Computed values

When tetragonal Ag$_2$SeF$_6$ (P4$_2$/mnm) is calculated with r2SCAN+rVV10, the average volume per atom is 15.7 Å3/atom.
We ran r2SCAN+rVV10 on tetragonal KCsS (P4/nmm) and found that its ΔE$_f$ is -1.28 eV atom⁻¹.
When the (11-22) facet of hexagonal La$_5$Si$_3$ (P6$_3$/mcm) is calculated with LDA, the specific surface energy is 0.93 J m-2.
When orthorhombic Al$_4$ZnNi$_2$La (Immm) is calculated with revTPSS, the average volume per atom is 16.6 Å3/atom.